BiPa4Te3 (space group Im-3m) / r²SCAN / ρ$_{calc}$: 11.24 g/cm3 / cohesion energy: 4.98 eV per atom
SnS (tin(II) sulfide) (space group Cmc2$_1$) / r2SCAN+rVV10 / ρ$_{calc}$: 5.07 g/cm3 / formation energy ΔE$_{cp}$ relative to the most competing phases: 7 meV atom⁻¹ / cohesion energy: 3.79 eV per atom [lab value: SnS (Pnma): density 5.08 g/cm³ (288 to 298 K), cohesive energy 682 kJ/mol (heats of formation)]
Bi2Te3 (space group C2/m) / PBE / ρ$_{calc}$: 7.31 g/cm3 / formation energy ΔE$_{cp}$ relative to the most competing phases: 72 meV atom⁻¹ / cohesion energy: 2.63 eV per atom [lab value: Bi2Te3 (R-3m): cohesive energy 2.34 eV per atom (heats of formation); Bi2Te3 (tellurobismuthite, R-3m): density 7.642 g/cm³ (natural mineral, Dahlonega)]
Ca3NbN3 (space group Cmcm) / r²SCAN / ρ$_{calc}$: 3.55 g/cm3 / formation energy ΔE$_{cp}$ relative to the most competing phases: 5 meV atom⁻¹ / cohesion energy: 5.07 eV per atom
CsCu$_3$NiF$_{12}$ (space group R$\bar{3}$m) / r²SCAN / ρ$_{calc}$: 3.96 g/cm3 / formation energy ΔE$_{cp}$ relative to the most competing phases: -4 meV atom⁻¹ / cohesion energy: 3.62 eV per atom / DOS at the Fermi level: 0.24 per eV per atom
Rb2CoPtF6 (space group P4/mmm) / r2SCAN+U / ρ$_{calc}$: 5.81 g/cm3 / formation energy ΔE$_{cp}$ relative to the most competing phases: 182 meV atom⁻¹
NaBO2 (space group P21/c) / r²SCAN / ρ$_{calc}$: 2.65 g/cm3 / formation energy ΔE$_{cp}$ relative to the most competing phases: 42 meV atom⁻¹ / cohesion energy: 5.63 eV per atom [lab value: NaBO2 (R-3c): density 2464 kg/m³ (298 K)]
SrZn2Sn2 (space group P21/m) / r²SCAN / ρ$_{calc}$: 6.23 g/cm3 / formation energy ΔE$_{cp}$ relative to the most competing phases: -9 meV atom⁻¹ / cohesion energy: 2.65 eV per atom / DOS at the Fermi level: 0.18 per eV per atom